DFT results

Task: estimate the r2SCAN ΔSCF on r2SCAN+rVV10 geometries result for a surface W atom (bonded to 10 W, and to 3 C of the adsorbate; 0.1 Å above the adsorbate-free surface's top heavy atom) beside intact adsorbed Ru(EtCp)2 on pristine tungsten (110) substrate (0.88 nm⁻² coverage) (remark: its lab check passed, but had no case like this; partly dissociated, with a bond stretched by over 18%).
Answer: W 4f7/2 core-level binding energy (CLBE, Fermi-level reference, aligned to one measured peak) 31.28 eV, W 4f7/2 chemical shift referenced to the substrate's own W 4f7/2 line -0.11 eV, W 4f7/2 CLS in the initial-state approximation, relative to the substrate peak -0.07 eV and final-state component of the W 4f7/2 CLS (referenced to the substrate line) -0.04 eV

Task: estimate the r2SCAN ΔSCF on r2SCAN+rVV10 geometries result for a W atom (in F4W; bonded to 4 F, and to 2 N of the surface) of reacted WF6 (split into F4W (on N) and 2 × F (on Si)) on pristine β-Si$_{3}$N$_{4}$(10$\bar{1}$0) (0.76 nm⁻² coverage) (remark: its lab check passed, but had no case like this; its calibration, in a metal, may not carry over; other products may be lower; less sure, as electrons probably drifted into a level that the hole pulls down; less sure for a transition metal in a compound).
Answer: binding energy E$_{b}$ of the tungsten 4f7/2 level with respect to the vacuum level of the surface without adsorbates (calibrated to one measured line) 41.78 eV

Task: estimate the PBEsol ΔSCF on r2SCAN geometries result for a W atom (bonded to 10 W at 2.65 to 3.15 Å and 1 Hf at 3.15 Å; 3.8 Å from the defect's centre; in the electrode's outer plane) at N on O's site (1.5 Å outside the electrode's outer plane) in a stack of monoclinic HfO2(010) between W(110) electrodes (remark: atoms' shifts narrowly missed their lab check; one small model of the interface; atoms move off their sites).
Answer: W 4f7/2 XPS peak position in binding energy (E$_{F}$ = 0, calibrated to one measured peak) 30.63 eV, ΔE$_{B}$(W 4f) relative to the electrode-interior average without the defect -0.46 eV, W 4f ΔBE (initial-state part, ref. mean BE inside the electrode without the defect) -0.31 eV and screening term of ΔBE(W 4f) vs. avg. BE inside the electrode without the defect -0.15 eV

Task: estimate the RPBE ΔSCF on r2SCAN+rVV10 geometries result for a W atom (in F5W; bonded to 5 F, and to Rh of the surface) of the adsorbed product of the step WF6 → WF5* + F* on pristine rhodium (111) substrate (1.01 nm⁻² coverage) (remark: its lab check passed, but had no case like this; its calibration, in a metal, may not carry over; the product may have lower forms; less sure for a transition metal in a compound).
Answer: W 4f7/2 core-level binding energy (CLBE, Fermi-level reference, aligned to one measured peak) 34.04 eV

Q: What does RPBE ΔSCF on r2SCAN+rVV10 geometries give for a W atom (in Cl3W; bonded to 3 Cl, and to 4 Ir of the surface) of the adsorbed product of the step WCl4* → WCl3* + Cl* (earlier: WCl5 dissociates at its bond to Cl) on pristine iridium (111) substrate (0.98 nm⁻² coverage) (remark: its lab check passed, but had no case like this; its calibration, in a metal, may not carry over; the product may have lower forms; less sure for a transition metal in a compound)?
A: The W 4f7/2 core-level binding energy (CLBE, Fermi-level reference, aligned to one measured peak) is 32.27 eV.

Task: estimate the PBEsol ΔSCF on r2SCAN geometries result for a W atom (bonded to 14 W at 2.73 to 3.22 Å; 4.4 Å into the electrode from the electrode's outer plane) in a stack of amorphous Al$_{2}$O$_{3}$ layer contacted on both sides by W(110) (remark: atoms' shifts narrowly missed their lab check; one small model of the interface; the stack has a lower, rebuilt form).
Answer: W 4f7/2 XPS peak position in binding energy (E$_{F}$ = 0, calibrated to one measured peak) 31.14 eV, W 4f core-level shift (CLS) with respect to the mean line inside the electrode 0.00 eV, initial-state (IS) term of the W 4f core-level shift (CLS) with the mean line inside the electrode set to zero 0.00 eV and core-hole screening contribution to the W 4f binding energy shift from the average line position inside the electrode 0.00 eV

Task: estimate the HSE06 ΔSCF on r2SCAN+rVV10 geometries result for a W atom (bonded to 4 N, and to O of the surface) of intact adsorbed W(NtBu)2(NMe2)2 on hydroxylated m-HfO$_{2}$($\bar{1}$11) slab with 2.3 singly coordinated and 2.3 bridge-bonded OH groups per nm² of surface (0.57 nm⁻² coverage) (remark: its lab check passed, but had no case like this; its calibration, in a metal, may not carry over; at best metastable, as a reacted form is lower; less sure for a transition metal in a compound).
Answer: binding energy E$_{b}$ of the tungsten 4f7/2 level with respect to the vacuum level of the surface without adsorbates (calibrated to one measured line) 38.64 eV

Task: estimate the r2SCAN ΔSCF on r2SCAN+rVV10 geometries result for a W atom (in C6O5W; bonded to 6 C, and to Al of the surface) of reacted W(CO)6 (split into C6O5W (on Al) and O (on Al)) on bare Al(111) (coverage 0.91 per nm²) (remark: its lab check passed, but had no case like this; its calibration, in a metal, may not carry over; other products may be lower; less sure for a transition metal in a compound).
Answer: W 4f7/2 core-level binding energy (CLBE, Fermi-level reference, aligned to one measured peak) 31.36 eV

Task: estimate the PBEsol ΔSCF on r2SCAN+rVV10 geometries result for a W atom (in Cl4W; bonded to 4 Cl, and to 3 Pt of the surface) of the adsorbed product of the step WCl5 → WCl4* + Cl* on pristine platinum (111) substrate (0.94 nm⁻² coverage) (remark: its lab check passed, but had no case like this; the program warned about the relaxation's electronic state; its calibration, in a metal, may not carry over; the product may have lower forms; less sure for a transition metal in a compound).
Answer: W 4f7/2 core-level binding energy (CLBE, Fermi-level reference, aligned to one measured peak) 32.91 eV